First-principles data

1. trigonal Mo2CoNi2Si4(10-10) in P-3m1, 6.5 Å film: r2SCAN meta-GGA surface formation energy 1.9 J/m^2
2. LaNi2Ga in R-3m, (11-20) surface, 12.4 Å film: r2SCAN meta-GGA surface formation energy 1.3 J/m^2
3. Sc4FeBi in C2/c, (010) surface, 12.4 Å film: SevenNet-l3i5 (machine-learned potential) surface formation energy 0.5 J/m^2
4. tetragonal Co5Pd(110) in P4/mmm, 7.2 Å film: AM05 (remark: doubtful: it includes the strain energy of another functional's geometry) surface formation energy 2.7 J/m^2
5. orthorhombic BaSrMgAs2(010) in Cmc21, 17.3 Å film: DFT (PBEsol) surface formation energy 0.7 J/m^2
6. rhombohedral Ba2CaBiO6(11-20) in R-3, 9.2 Å film: HISS (remark: doubtful: it includes the strain energy of another functional's geometry) surface formation energy 0.8 J/m^2
7. rhombohedral FePt2Au(11-20) in R-3m, 6.9 Å film: r2SCAN+rVV10 (remark: doubtful: it includes the strain energy of another functional's geometry) surface formation energy 2.2 J/m^2
8. BaMoSbO6 in P312, (11-20) surface, 8.1 Å film: r2SCAN+D3(BJ)-ATM surface formation energy 0.7 J/m^2
9. tetragonal CoPtNi2(110) in P4mm, 5.5 Å film: r2SCAN meta-GGA (remark: doubtful: it includes the strain energy of another functional's geometry) surface formation energy 2.2 J/m^2
10. tetragonal PdFeOTe(101) in P4/nmm, 10.5 Å film: BEEF-vdW (remark: doubtful: it includes the strain energy of another functional's geometry) surface formation energy 0.6 J/m^2
11. monoclinic Cs2Ge3Te5(010) in C2/m, 8.7 Å film: PET-OMat-S+D3(BJ) (machine-learned potential) surface formation energy 0.3 J/m^2
12. orthorhombic Hf3NiGe2(001) in Pnma, 10.2 Å film: DFT (PBEsol) surface formation energy 2.0 J/m^2
13. tetragonal Cd4ZnSeTe4(100) in I-4m2, 9.0 Å film: r2SCAN+SOC (remark: doubtful: it includes the strain energy of another functional's geometry) surface formation energy 0.3 J/m^2
14. rhombohedral Sn3P4(11-20) in R-3m, 6.1 Å film: HISS (remark: doubtful: it includes the strain energy of another functional's geometry) surface formation energy 0.6 J/m^2
15. trigonal YF3(0001) in P-3c1, 6.9 Å film: AM05 (remark: doubtful: it includes the strain energy of another functional's geometry) surface formation energy 0.5 J/m^2
16. TiPtNiZn in I-4m2, (100) surface, 3.8 Å film: r2SCAN+rVV10 surface formation energy 2.3 J/m^2
17. monoclinic LaRuSi2(010) in P21/m, 6.1 Å film: r2SCAN+SOC (remark: doubtful: it includes the strain energy of another functional's geometry) surface formation energy 1.5 J/m^2
18. monoclinic HfO2(110) in C2/m, 8.9 Å film: DFT (PBEsol) surface formation energy 0.9 J/m^2
19. monoclinic Sn6SSe5(010) in C2/m, 18.9 Å film: HISS (remark: doubtful: it includes the strain energy of another functional's geometry) surface formation energy 0.2 J/m^2
20. monoclinic Ru4Ni3(001) in C2/m, 15.2 Å film: MACE-MPA-0 (machine-learned potential) surface formation energy 2.7 J/m^2
21. tetragonal Zr2Co2Au(100) in P4/mbm, 3.4 Å film: SevenNet-l3i5 (machine-learned potential) surface formation energy 1.7 J/m^2
22. tetragonal ScCo4Sn2Ge4(100) in I-42m, 9.7 Å film: DFT (PBEsol) surface formation energy 1.6 J/m^2
23. ilmenite-type ZnSnO3(10-11), 17.5 Å film: r2SCAN+D3(BJ)-ATM surface formation energy 2.0 J/m^2
24. MgScHfFe in P4mm, (110) surface, 6.5 Å film: DFT (PBEsol) surface formation energy 1.5 J/m^2
25. orthorhombic Ca2MgPt2(100) in Immm, 4.3 Å film: HSE06 hybrid DFT (remark: doubtful: it includes the strain energy of another functional's geometry) surface formation energy 0.9 J/m^2
26. cubic YZrZn2(110) in Fm-3m, 7.2 Å film: PET-MAD-S 1.6 (machine-learned potential) surface formation energy 1.4 J/m^2
27. tetragonal Hf2TaGe2(100) in P4/mbm, 10.3 Å film: DFT (PBEsol) surface formation energy 2.6 J/m^2
28. monoclinic Cs2Cd2SnTe4(010) in C2/m, 7.0 Å film: HSE06 hybrid DFT surface formation energy 0.3 J/m^2
29. monoclinic GaAl4As2Sb3(010) in Cm, 4.2 Å film: DFT-LDA (remark: doubtful: it includes the strain energy of another functional's geometry) surface formation energy 0.7 J/m^2
30. cubic VCrRuGa(110) in F-43m, 6.3 Å film: PET-OMat-S (machine-learned potential) surface formation energy 2.0 J/m^2
31. UCu2Ge2 in I4/mmm, (100) surface, 7.9 Å film: r2SCAN meta-GGA surface formation energy 1.6 J/m^2
32. tetragonal VPd(001) in P4/nmm, 17.8 Å film: DFT (PBEsol) surface formation energy 1.9 J/m^2